Crystal	Symmetry	System	Functional	Remark	Result
TiAs₂S₆	No. 146	+0.75% biaxial strain in the (0001) plane	r2SCAN+D3(BJ)	-	softest optical mode frequency at q = 0 (negative if unstable) 100.2 cm⁻¹
Li2Ni3Si	R-3m	-	PET-OMat-S (machine-learned potential)	-	softest optical mode frequency at q = 0 (negative if unstable) 106.2 cm⁻¹
wolframite-type NiMoO4	P2/c	+2% biaxial strain in the (010) plane, other dimensions held	HSE06	not the ground state	softest optical mode frequency at q = 0 (negative if unstable) 78.19 cm⁻¹
BiGd₂O₂	No. 139	-0.5% uniaxial strain along [001]	MACE-MPA-0 (machine-learned potential)	-	softest optical mode frequency at q = 0 (negative if unstable) 50.98 cm⁻¹
Sc₂Te₂O₆ClF	No. 6	-	SevenNet-l3i5+D3(BJ) (machine-learned potential)	-	softest optical mode frequency at q = 0 (negative if unstable) 35.37 cm⁻¹
GaScNa₂S₄	No. 82	-	r2SCAN+D3(BJ)	-	softest optical mode frequency at q = 0 (negative if unstable) 94.64 cm⁻¹; direction-averaged optical dielectric constant 4.216; mean long-wavelength refractive index 2.053; optical birefringence (extraordinary minus ordinary) -0.036
Ba₂Zn₂SiPb	No. 187	+0.75% shear strain between [1-100] and [11-20]	PBEsol	-	softest optical mode frequency at q = 0 (negative if unstable) 28.19 cm⁻¹
NiAs-type baria	No. 194	-1% biaxial strain in the (11-20) plane	r2SCAN	-	softest optical mode frequency at q = 0 (negative if unstable) 81.49 cm⁻¹
CuRhO2	P63/mmc	-	PBEsol	-	softest optical mode frequency at q = 0 (negative if unstable) 40.04 cm⁻¹; orientation-averaged phonon thermal conductivity at 300 K 55.23 W m-1 K-1; 300 K lattice thermal conductivity (LTC) transverse to the c axis 57.11 W m-1 K-1; κL,c(300 K) 51.49 W m-1 K-1; directionally averaged lattice thermal conductivity at 300 K without isotope scattering 56.21 W m-1 K-1
Nb2Ru	P-3m1	at 6 GPa	HSE06	-	softest optical mode frequency at q = 0 (negative if unstable) 189.8 cm⁻¹
1T-stannic selenide	-	+4.5% uniaxial strain along [11-20], other dimensions held	r2SCAN+D3(BJ)	-	softest optical mode frequency at q = 0 (negative if unstable) 118.1 cm⁻¹
SrV2O6	C2/m	-	r2SCAN	-	softest optical mode frequency at q = 0 (negative if unstable) 86.65 cm⁻¹; direction-averaged optical dielectric constant 4.556; mean long-wavelength refractive index 2.135